La2IrPt3Ga4 [P-4m2, #115] by HSE06 => near-Fermi-level density of states (DOS, window half-width ≈ 0.4 eV) 0.462 states/eV per atom
La2Rh3AuSb4 [C222, #21] by mTASK => near-Fermi-level density of states (DOS, window half-width ≈ 0.4 eV) 0.403 states/eV per atom
Ni5GaSe8 [I-4m2, #119] by PBEsol => near-Fermi-level density of states (DOS, window half-width ≈ 0.4 eV) 0.612 states/eV per atom
Au4Cu [I4/mmm, #139], Pt_Au (next to 8 Au and 4 Cu), 1 out of 20 by HSE06 (remark: doubtful: the k-mesh, or the interpolation on it, may be too coarse) => near-Fermi-level density of states (DOS, window half-width ≈ 0.4 eV) 0.210 states/eV per atom
Sr4Nb3O10 [I4/mmm, #139], neutral Vac_Sr (12-fold site), simulation box of 34 atoms by HSE06 => near-Fermi-level density of states (DOS, window half-width ≈ 0.4 eV) 0.177 states/eV per atom
MnRh3Ga2 [P2/m, #10] by PBEsol => near-Fermi-level density of states (DOS, window half-width ≈ 0.4 eV) 0.372 states/eV per atom, electron spin polarization in an energy window around E_F 35.81 %, maximum site-projected spin moment 3.656 μ_B
In5GaS8 [I-4, #82], neutral Vac_In (6-fold site), simulation box of 28 atoms by r2SCAN => near-Fermi-level density of states (DOS, window half-width ≈ 0.4 eV) 0.107 states/eV per atom
Y3PdIn2Al3 [P31m], neutral Pd-on-Y antisite, 27-atom cell by AM05 => near-Fermi-level density of states (DOS, window half-width ≈ 0.4 eV) 0.448 states/eV per atom
HfNiCuIn [P-3m1, #164] by r²SCAN+SOC => near-Fermi-level density of states (DOS, window half-width ≈ 0.4 eV) 0.479 states/eV per atom
Ba3Mg4Zn4 [I-42m, #121], neutral Vac_Zn, simulation box of 33 atoms by HSE12s => near-Fermi-level density of states (DOS, window half-width ≈ 0.4 eV) 0.717 states/eV per atom
WNi9Sn2 [P4/mmm] by r²SCAN+SOC => near-Fermi-level density of states (DOS, window half-width ≈ 0.4 eV) 0.741 states/eV per atom
Y3PtAl3Si2 [P-62m, #189], neutral Y_i, simulation box of 27 atoms by HISS => near-Fermi-level density of states (DOS, window half-width ≈ 0.4 eV) 0.310 states/eV per atom
TiNbCo6 [P-6m2, #187], neutral Nb_Co (site 1 of 2), simulation box of 24 atoms by PBEsol (remark: doubtful: the average over energy may be far from the value at the Fermi level itself, and can even change the other way) => near-Fermi-level density of states (DOS, window half-width ≈ 0.4 eV) 1.091 states/eV per atom
Co3Pd4Ni [P-6m2, #187], Ag_Pd (site 2 of 2), with 2.78% silver by r2SCAN => near-Fermi-level density of states (DOS, window half-width ≈ 0.4 eV) 0.973 states/eV per atom, electron spin polarization in an energy window around E_F -71.51 %, net μ_spin per cell 74.97 μ_B, maximum site-projected spin moment 2.246 μ_B
TaCuZn2 [P4mm, #99] by r²SCAN-L => near-Fermi-level density of states (DOS, window half-width ≈ 0.4 eV) 0.407 states/eV per atom
CaCu2Ge [P63/mmc, #194], neutral Cu_i, simulation box of 32 atoms by LDA => near-Fermi-level density of states (DOS, window half-width ≈ 0.4 eV) 0.329 states/eV per atom
Ti2Br3ClI2 [Pm] by rev-vdW-DF2 (remark: doubtful: the cells may differ in a second way, such as a distortion that only some of them made, so their differences needn't come from the stated change) => near-Fermi-level density of states (DOS, window half-width ≈ 0.4 eV) 0.940 states/eV per atom, enthalpy of mixing ΔH_mix from the Cmcm end members TiBr2I and TiCl2I -0.759 meV per atom
Nb3Ni2 [I4/mmm, #139], neutral Ni_Nb (14-fold site), simulation box of 25 atoms by MVS => near-Fermi-level density of states (DOS, window half-width ≈ 0.4 eV) 0.970 states/eV per atom
infinite-layer barium cuprate by HSE06 => near-Fermi-level density of states (DOS, window half-width ≈ 0.4 eV) 0.144 states/eV per atom
ZrNi2Si2 [I4/mmm, #139], substitutional vanadium on the silicon site, 1 out of 10 by PBEsol => near-Fermi-level density of states (DOS, window half-width ≈ 0.4 eV) 0.648 states/eV per atom
CoPt2Pd [P4/mmm, #123] by MS0 => near-Fermi-level density of states (DOS, window half-width ≈ 0.4 eV) 0.919 states/eV per atom, electron spin polarization in an energy window around E_F 12.34 %, maximum site-projected spin moment 2.181 μ_B
VTaCSe2, sheet by r2SCAN => near-Fermi-level density of states (DOS, window half-width ≈ 0.4 eV) 0.274 states/eV per atom
CaYPd6 [P-6m2, #187], neutral Vac_Y, simulation box of 48 atoms by PBEsol => near-Fermi-level density of states (DOS, window half-width ≈ 0.4 eV) 0.837 states/eV per atom
CsCl-type nickel monoaluminide, Hf_Al, with 3.12% hafnium by HSE06 => near-Fermi-level density of states (DOS, window half-width ≈ 0.4 eV) 0.291 states/eV per atom
Zr2N [P-3m1, #164] by LDA => near-Fermi-level density of states (DOS, window half-width ≈ 0.4 eV) 0.819 states/eV per atom
Ca2Pd6As3 [P31m, #157], neutral As_Pd (10-fold site), simulation box of 33 atoms by r2SCAN => near-Fermi-level density of states (DOS, window half-width ≈ 0.4 eV) 0.340 states/eV per atom
SrCa2LaNi [P4/mmm], neutral Ca vacancy, 30-atom cell by HSE06 => near-Fermi-level density of states (DOS, window half-width ≈ 0.4 eV) 0.721 states/eV per atom
Ca2Pd3AuSi4 [P-4m2] by vdW-DF3-opt1 => near-Fermi-level density of states (DOS, window half-width ≈ 0.4 eV) 0.472 states/eV per atom
Ni5As [C2/m] by LDA => near-Fermi-level density of states (DOS, window half-width ≈ 0.4 eV) 1.288 states/eV per atom
Ti3Cu6Al [Amm2, #38], Co_Cu (site 6 of 6), with 16.7% cobalt by GAM => near-Fermi-level density of states (DOS, window half-width ≈ 0.4 eV) 0.686 states/eV per atom, electron spin polarization in an energy window around E_F 13.45 %, net μ_spin per cell 0.510 μ_B, maximum site-projected spin moment 0.869 μ_B
L12 TiPd3, Li_Ti, 1 out of 8 by HSE12 (remark: doubtful: the average over energy may be far from the value at the Fermi level itself, and can even change the other way) => near-Fermi-level density of states (DOS, window half-width ≈ 0.4 eV) 0.134 states/eV per atom
ScRh2Si2 [I4/mmm], Pt substituting for Rh, 1 in 10 by SCAN => near-Fermi-level density of states (DOS, window half-width ≈ 0.4 eV) 0.394 states/eV per atom